DFT results

* Rh [Fm-3m], relaxed [111] tensile loading at a fixed hydrostatic pressure of 4 GPa, with the pressurized crystal as the stress and strain reference: RPBE (remark: not checked against measurements; in r2SCAN an instability sets in before the peak) ideal tensile strength σ_ideal at the first Cauchy stress maximum 38.0 GPa, critical engineering strain εc at peak tensile stress 22.5 %
* InP (indium phosphide) [F-43m], ordered alloy formed by replacing 1 out of every 8 P atoms with Sb, charge-neutral In8P7Sb cell with F-43m symmetry, under [111] uniaxial tensile stress, remaining stresses zero: RPBE (remark: not checked against measurements; earlier instabilities weren't tested) ideal tensile strength σ_ideal at the first Cauchy stress maximum 8.17 GPa, critical engineering strain εc at peak tensile stress 14 %, Δσ_ideal/σ_ideal(pure host) -12.1 %
* Zr substituting for Ni at the Σ5 (310)[001] symmetric tilt grain boundary in CsCl-type NiAl, Zr boundary coverage Γ = 1/(0.52 nm²), extension normal to the boundary at 0 K with the in-plane lattice clamped, bicrystal with 112 sites, least width 5.7 Å and 13 Å between adjacent boundaries: RPBE (remark: not checked against measurements; usually a few % past an instability) theoretical strength σth (maximum normal stress in tension) 15.8 GPa
* intermetallic Al3Sc [Pm-3m], L12-ordered, fully relaxed [221] tensile test: r²SCAN (remark: this method missed its lab check) ideal tensile strength σ_ideal at the first Cauchy stress maximum 12.6 GPa, theoretical strength as a fraction of the modulus of elasticity E 0.064